Calculated properties

Mg₅In₄ (P6₃/mcm, no. 193) was studied in r2SCAN meta-GGA, where its imaginary part of the interband dielectric function at 0.5 eV equals 186, its imaginary part of the interband dielectric function at 0.75 eV equals 92, its imaginary part of the interband dielectric function at 1 eV equals 67, its imaginary part of the interband dielectric function at 1.25 eV equals 44, its imaginary part of the interband dielectric function at 1.5 eV equals 29 and its imaginary part of the interband dielectric function at 2 eV equals 14.